DFT results

formula; space group; case; theory; remark; result
orthorhombic NdGaO3; -; gap: HSE06, wavelength: 589, thickness: 500; r²SCAN; 4f levels left out; computed Kane energy of the transition across the least direct gap 2.80 eV
Ta4Ni3; P6/mmm; -; r²SCAN; -; "shear modulus 128 GPa; Young's modulus 324 GPa"
TiSi2O6; C2/c; -; HSE06; -; static permittivity 8.5
B2 MnNi; Pm-3m; (110) surface; r²SCAN; -; work function 4.59 eV
ZrTiC; Imma; -; r²SCAN; -; redness a* less yellowness b* -9.9
Sc2Fe3Al(01-15) surface; R-3m, #166; -; r²SCAN; -; work function 3.75 eV
ordered Sc1.5In0.5N; P63/mmc, #194; temperature: 900; Boltzmann equation in the hybrid HSE06; -; "mean width of the phonons, as a share of their frequency, at 900 K by the Boltzmann equation in HSE06 3.41 %; share of the lattice thermal conductivity that is tunnelling between modes at 900 K by the Boltzmann equation in HSE06 4.94 %"
Ag2MgGeS4; I-4; -; r²SCAN+rVV10; -; "density 4.15 g/cm³; energy above competing phases 18 meV/atom; cohesive energy 3.70 eV/atom"
Zr2AlN; P63/mmc, #194; -; r²SCAN, with independent particles; -; "film's extinction coefficient k at 248 nm 1.68; film's refractive index n at 248 nm 2.16"
Pt2Si3; P63/mmc, #194; -; r²SCAN; -; "ratio of the second-greatest to the greatest of the three principal plasma energies 1; share of sunlight that a flat surface absorbs 43 %; transmittance of daylight through a film 10 nm thick 35 %; plasmonic quality −ε1/ε2 at 633 nm 0.03; reflectance at 633 nm 46 %; contrast of the reflectance between polarisations at 633 nm 2 points"
MgCrVO4; Imma, #74; -; r²SCAN+U; -; energy of formation -2.65 eV per atom
ScVSi; P4/nmm, #129; -; PBEsol; -; volume 16.1 Å³ per atom
La2CrO6; C2/c, #15; -; Boltzmann equation in r²SCAN; -; "share of the lattice thermal conductivity that is tunnelling between modes at 300 K by the Boltzmann equation in r2SCAN 18.49 %; ratio of the best direction's lattice thermal conductivity to the worst's at 300 K by the Boltzmann equation in r2SCAN 1.89; lattice thermal conductivity in its worst direction at 300 K by the Boltzmann equation in r2SCAN 1.39 W/(m K); mean width of the phonons, as a share of their frequency, at 300 K by the Boltzmann equation in r2SCAN 3.92 %; mean lattice thermal conductivity at 300 K by the Boltzmann equation in r2SCAN 2.09 W/(m K); mean lattice thermal conductivity in r2SCAN at 300 K in grains of 20 nm 1.42 W/(m K)"
Ti6N5; C2/m, #12; -; PBEsol; -; bulk modulus 250 GPa
Cu3AsSe4; Pmn21, #31; -; r²SCAN; -; volume 21.3 Å³ per atom
La4GeTe3; Pm-3m, #221; -; r²SCAN+rVV10; -; energy of formation -1.67 eV per atom